Calculated properties

At the LDA level, titanium-doped Hf₀.₅Zr₀.₅O₂ in the polar Pca2_1 phase, Ti on 6.25% of cation sites ((001) film, ε_xx = ε_yy = 0%, single SQS cell (Hf₁₅Zr₁₅Ti₂O₆₄), lowest unconstrained switching pathway found, 32 f.u. switched) (remark: not checked against measurements) shows a switching barrier of 31.9 meV per formula unit.
At the r2SCAN level, an O atom (bonded to 2 Ga and 1 Zn; to 1 In, 2 Ga and 1 Zn without the defect; 3.20 Å from the defect) at an O vacancy (charge 0; the missing O was bonded to 1 In, 1 Ga and 2 Zn; nearest metals Ga at 1.8 Å, In at 2.3 Å, Zn at 2.5 Å, Zn at 2.5 Å and Zn at 3.2 Å) in am-InGaZnO₄ (remark: such values missed their lab check; a learned potential made the glass) shows a quadrupole coupling C_Q of ¹⁷O of 3.84 MHz and a field-gradient asymmetry η of 0.25.
According to transition-state theory on HSE06-D3(BJ)//r2SCAN+rVV10, the etch step (*Si)GeH3 + *Si-H → *Si + *Si + GeH4(g) (GeH4 leaving, with a neighbour's H; once the site has reacted with 2 H2) on H-terminated Si₀.₅Ge₀.₅(100)-(2×1) with one H per dimer atom (Ge site with initial Ge-H bond lengths of 1.53, 1.53 and 1.54 Å and Ge-Si of 2.39 Å, cleavage of the 2.39 Å bond, 1.22 nm² surface cell) (remark: r2SCAN+rVV10 missed its lab check on barriers; one random arrangement of the alloy) has a log10 of the rate constant of crossing the barrier in s⁻¹ (25 °C) of -20.6, a log10 of the rate constant of crossing the barrier in s⁻¹ (250 °C) of -5.8 and a log10 of the rate constant of crossing the barrier in s⁻¹ (600 °C) of 2.2.
At the r2SCAN+rVV10 level, erbium-doped wurtzite GaN (8.33% of cation sites) (zero stress, single Ga₄₄Er₄N₄₈ SQS, monodomain state) (remark: not checked against measurements) shows a piezoelectric constant e33 of 1.08 C/m², a piezoelectric constant e31 of -0.50 C/m², a piezoelectric constant e15 of -0.31 C/m² and a piezoelectric constant e31,f of a clamped film of -0.85 C/m².
At the a collision-limit estimate on ωB97M(2)//PBE0-D3(BJ) level, the gas-phase reaction VOCl3 → VCl3 + O (remark: not checked against measurements) shows a log10 of an upper bound on the high-pressure rate constant in s⁻¹ (200 °C) of -49.6, a log10 of an upper bound on the high-pressure rate constant in s⁻¹ (300 °C) of -37.8 and a log10 of an upper bound on the high-pressure rate constant in s⁻¹ (400 °C) of -29.5.
According to detailed balance with unit sticking on RPBE//rev-vdW-DF2, Mo(321) with adsorbed MoOBr₂ (remark: the same calculation in rev-vdW-DF2 missed its lab check on binding energies; a pose with a barely broken bond is lower; some starts fell apart, so it may be short-lived) has a log10 of the desorption rate constant in s⁻¹ (200 °C) of -28.7, a log10 of the desorption rate constant in s⁻¹ (300 °C) of -20.4 and a log10 of the desorption rate constant in s⁻¹ (400 °C) of -14.6.
At the LAK on r2SCAN geometries level, GaN:Mg (P6_3mc, N_Mg = 6.1×10²⁰ cm⁻³, substitutional on 1.39% of the Ga sublattice) (neutral dopants arranged periodically, fixed undoped r2SCAN cell, without spin-orbit interaction) (remark: not checked against measurements) shows a Fermi level below the valence band edge of 0.087 eV and a Fermi level below the conduction band edge of 2.791 eV.
At the BEEF-vdW on rev-vdW-DF2 geometries level, an ordered monolayer of the thiol C12H10S (R-SH → RS* + ½ H2, R = biphenyl-4-yl) on bare Cu(100) (3.94 molecules per nm², 2 per cell) (remark: not checked against measurements) shows a work function of the uncoated surface of 4.74 eV.
According to rev-vdW-DF2, the reaction CFO* → CO* + F* on Ru(0001) (remark: not checked against measurements) has a reaction energy (each species adsorbed separately) of -1.04 eV.
At the binary-encounter-Bethe (BEB) theory on Hartree-Fock orbitals with an ωB97M-V threshold level, gaseous AlH2(PH3) (name: dihydrido(phosphine)aluminium) (remark: not checked against measurements) shows a total electron-impact ionization cross section at 8 eV of 0.539 Å², a total electron-impact ionization cross section at 10 eV of 1.18 Å², a total electron-impact ionization cross section at 12 eV of 1.89 Å², a total electron-impact ionization cross section at 15 eV of 3.25 Å², a total electron-impact ionization cross section at 20 eV of 5.55 Å² and a total electron-impact ionization cross section at 30 eV of 8.18 Å².
According to DD-PBE0, a-InGaZnO (In:Ga:Zn = 2:3:1) with one O atom replaced by F (O site with bonds to Ga (1.84, 1.87 Å) and In (2.07 Å) before defect formation, ε_F at the CBM, μ = ½E(F₂) and ½E(O₂)) (remark: a learned potential made the glass; not checked against measurements; one site in one model) has a formation energy (charge +1) of 0.07 eV.
According to PBEsol ΔSCF on r2SCAN+rVV10 geometries, a surface Al atom (bonded to H and 3 O; 0.6 Å above the adsorbate-free surface's top heavy atom) beside reacted trisilylamine (split into H8NSi3 (on Al and O) and H (on Al)) on bare α-Al2O3(0001) (coverage 0.73 per nm²) (remark: its lab check passed, but had no case like this; other products may be lower) has a core-level Al 2p3/2 binding-energy shift (relative to the substrate's own line) of -0.92 eV.
According to HSE06, wurtzite-structure GaN containing 16.7 at.% calcium and 16.7 at.% hafnium relative to total cations (fully relaxed Ga₃₂Ca₈Hf₈N₄₈ supercell, one special quasi-random structure) (remark: this method missed its lab check) has a calculated band gap (counting any defect levels) of 2.44 eV.
At the PBEsol on rescaled r2SCAN geometries level, a free-standing 1.29 nm diameter [110] nanowire of NbAs [I41md] (36 atoms per repeat, as Nb18As18) (remark: not checked against measurements; partly reconstructed from the ideal cut) shows an excess energy over the bulk crystal (0 K) of 0.549 eV/atom and an excess energy per nominal surface area (0 K) of 1.62 J/m².
At the optB88-vdW//rev-vdW-DF2 level, *SiIN(CH₃)₂ → *SiN(CH₃)₂ + *I on C54-TiSi₂(111) (Si-terminated) (remark: the same calculation in rev-vdW-DF2 missed its lab check) shows an activation barrier from the adsorbed reactant of 0.39 eV.
According to LC-ωPBE-D3(BJ)/SMD//B3LYP-D4, the aqueous reaction H2O2 + [Si(OH)3(OIn(OH)3)]⁻ → [In(OH)3(OOH)]⁻ + Si(OH)4 (solutes in molecular (undissociated) form, 1 M in pure water, implicit solvation only) (remark: checked against only a few measurements) has a Gibbs energy of reaction at 25 °C of 25.5 kJ/mol.
According to HSE06 ΔSCF on r2SCAN geometries, Nb incorporated on the Si sublattice (NbSi) in α-quartz SiO₂ (charge +1, atom: Si with 4 O at 1.60 to 1.66 Å, 3.3 Å from the defect) (remark: such values missed their lab check; the frozen core may make Si's shifts 10 to 20% too large) has a core-level Si 2p binding-energy shift (relative to the perfect crystal) of 0.89 eV.
According to r2SCAN, interstitial hydrogen in amorphous indium gallium oxide (In:Ga = 1:1) (S5 (180-atom structural model)) (remark: a learned potential made the glass; not checked against measurements; the RPA puts such levels lower in energy; the trap may ionise in a larger cell) has a transition level below conduction band (+1/-1, between each charge's most stable site) of -0.83 eV.
According to ωB97M-V/C-PCM//B3LYP-D4, the rupture of the Si–N linkage of SiF₃–NHSiH₃ (a molecular model of silicon nitride) by H₃PO₄ and H₃O⁺ acting together in water (3 more waters included explicitly, 1 mol dm⁻³ etchant with its components already associated, proceeds associatively) (remark: this method missed its lab check; the change with temperature is unreliable; ωB97M-V's Si-N barriers are far below those from measured etch rates) has a log10 of the Eyring rate per bond in s⁻¹ (80 °C, 1 mol/L of preassociated etchant) of 4.0 and a log10 of the Eyring rate per bond in s⁻¹ (160 °C, 1 mol/L of preassociated etchant) of 3.7.
At the scalar-relativistic LDA level, an isolated pair of neutral K and Mo atoms (lowest electronic state found, relative to the separate atoms) (remark: not checked against measurements) shows an interaction energy (1.2 Å apart) of 51.80 eV, an interaction energy (1.3 Å apart) of 34.42 eV, an interaction energy (1.4 Å apart) of 22.87 eV, an interaction energy (1.5 Å apart) of 14.95 eV, an interaction energy (1.6 Å apart) of 9.692 eV and an interaction energy (1.8 Å apart) of 4.109 eV.
At the r2SCAN+rVV10 level, wurtzite-structure GaN containing 6.25 at.% zinc and 2.08 at.% molybdenum relative to total cations (no applied stress, one quasirandom Ga₄₄Zn₃MoN₄₈ supercell, single-domain homogeneous reversal by way of the h-BN-type structure) (remark: this method missed its lab check; real films switch at far lower fields) shows an intrinsic coercive field from the path's steepest slope (forward) of 35.5 MV/cm and an intrinsic coercive field from the path's steepest slope (backward) of 36.4 MV/cm.
According to r2SCAN, the complex formed by C incorporated on the N sublattice and the O interstitial (C_N–Oᵢ) in beta-Si₃N₄ (charge +1, Cs symmetry, local vibrational mode: the highest of 2, mainly a stretch of O-C) has a share of the mode's kinetic energy (on the defect's C) of 0.50, a share of the mode's kinetic energy (on the defect's O) of 0.49 and an angle of the motion from the c axis (for the defect's C) of 89 degrees.
At the RPBE level, the O interstitial (Oᵢ) in CaAl₂ [Fd3̄m, #227] (remark: not checked against measurements) shows a formation energy relative to that of O's most stable site (extreme Al-rich limit, where a native defect costs no energy) of 0.00 eV, a formation energy relative to that of O's most stable site (extreme Ca-rich limit, where a native defect costs no energy) of 0.00 eV and a formation energy relative to that of O's most stable site (chemical potentials midway between their two extremes) of 0.00 eV.
At the ωB97M-V without VV10//ωB97X-D3(BJ) level, gaseous SiH2(OtBu) (name: (tert-butoxo)dihydridosilicon) (remark: not checked against measurements) shows a mean static electronic polarizability of 12.8 Å³.